Computed values

wurtzite aluminum nitride in No. 186, nitrogen-site oxygen neighboring aluminum-site germanium (O_{N}–Ge_{Al}), charge +1, spin 1/2, about Cs symmetry, nucleus: Al with 1 O at 1.83 Å and 3 N at 1.86 to 1.89 Å, 3.29 Å from the atom with the most spin, mean of 2 alike | DD-PBE0 on HSE06 geometries (remark: this charge is never the stable one; the isotropic part lacks core polarization) | isotropic ²⁷Al hyperfine coupling a -4.67 MHz | axial ²⁷Al hyperfine coupling b (A∥ = a + 2b) 0.74 MHz